Calculated properties

formula & space group & functional & hole mass (harmonic mean over directions) [m_e] \\
\hline
Sn$_{2}$OFBr & Cmme, no. 67 & r²SCAN+D3(BJ)-ATM & 1.419 \\